Calculated properties

Formula	Space group	Case	Method	Remark	Result
trigonal Ta$_2$Mo$_2$Si$_2$BC$_5$	P3m1	far pair	rSCAN	-	electronic density of states near the Fermi level (within about 0.4 eV) 0.452 states/eV per atom
tetragonal Ti$_2$Rh	I4/mmm	Au-for-Ti substitution (Au$_{Ti}$), 1 in 18	BLYP	-	electronic density of states near the Fermi level (within about 0.4 eV) 0.828 states/eV per atom
B2 ruthenium aluminide	-	Sc-for-Ru substitution (Sc$_{Ru}$), 1 in 16	r2SCAN+SOC	-	electronic density of states near the Fermi level (within about 0.4 eV) 0.718 states/eV per atom
cubic CaAgCu$_4$	F$\bar{4}$3m	neutral Ag-on-Ca antisite defect (Ag$_{Ca}$), 24-atom cell	r2SCAN	-	electronic density of states near the Fermi level (within about 0.4 eV) 0.317 states/eV per atom
hexagonal Co$_3$Si	P6$_3$/mmc	Pd-for-Si substitution (Pd$_{Si}$), 1 in 6	OFR2	doubtful: the cells may be in different spin or electronic states, so their differences needn't come from the stated change	electronic density of states near the Fermi level (within about 0.4 eV) 1.158 states/eV per atom; net magnetic moment of the simulation cell (spin only) 23.05 μB
trigonal NbW$_3$S$_5$Te$_3$	P3m1	-	HISS	-	electronic density of states near the Fermi level (within about 0.4 eV) 0.207 states/eV per atom
tetragonal Sr$_2$MgIn$_7$	P$\bar{4}$m2	neutral Sr interstitial (Sr$_{i}$), 40-atom cell	PBEsol	-	electronic density of states near the Fermi level (within about 0.4 eV) 0.358 states/eV per atom
Ni3Bi2Se2	C2/m	-	r2SCAN	-	electronic density of states near the Fermi level (within about 0.4 eV) 0.334 states/eV per atom
Hf6RuGa2	P-62m	Cd substituting for Ga, 1 in 6	PBEsol	-	electronic density of states near the Fermi level (within about 0.4 eV) 0.999 states/eV per atom
monoclinic SrZn$_3$	C2/m	-	HSE06	-	electronic density of states near the Fermi level (within about 0.4 eV) 0.422 states/eV per atom
ScPdP	P31m	neutral Sc-on-Pd antisite, 27-atom cell	OFR2	-	electronic density of states near the Fermi level (within about 0.4 eV) 0.398 states/eV per atom
orthorhombic Ca$_2$CuO$_3$ (dicalcium cuprate)	Immm	-	r2SCAN+D3(BJ)	-	electronic density of states near the Fermi level (within about 0.4 eV) 0.125 states/eV per atom
orthorhombic W$_2$MoCo$_3$	Pmm2	-	optB88-vdW	-	electronic density of states near the Fermi level (within about 0.4 eV) 1.198 states/eV per atom
orthorhombic WMo$_3$Cu$_2$Al$_{10}$	Cmmm	Mn-for-Mo substitution (Mn$_{Mo}$) (next to 12 Al), 1 in 6	PBEsol	-	electronic density of states near the Fermi level (within about 0.4 eV) 0.216 states/eV per atom; spin polarization near the Fermi level 8.39 %; net magnetic moment of the simulation cell (spin only) 1.542 μB; maximum local spin moment 1.872 μB
cubic CuGaGe	F$\bar{4}$3m	-	LDA+SOC	doubtful	electronic density of states near the Fermi level (within about 0.4 eV) 0.340 states/eV per atom
rhombohedral BaIrZnIn	R3m	-	PBEsol	-	electronic density of states near the Fermi level (within about 0.4 eV) 0.582 states/eV per atom